First-principles data

crystal, symmetry, theory, volume [Å³ per atom]
tetragonal Y2ZrAs3, "I4/mmm, no. 139", DFT (PBEsol), 22